DFT results

r2SCAN molecular dynamics gives one impact of a neutral 25 eV Ne atom on Si(100)-(2×1), with one F on each dimer atom (incident along the normal, aimed at a point 0.1 Å from the highest Si atom, on a line that passes 0.59 Å from F 1.5 Å above the top and 0.10 Å from Si at the top, slab at 0 K, at the moment of the greatest force on the projectile) (remark: one trajectory, not a mean) a force acting on the projectile of 43.3 eV/Å, a projectile–nearest F distance of 1.31 Å, an instantaneous penetration depth of the projectile from the topmost host atom (negative above it) of -2.45 Å and a projectile KE of 9.32 eV.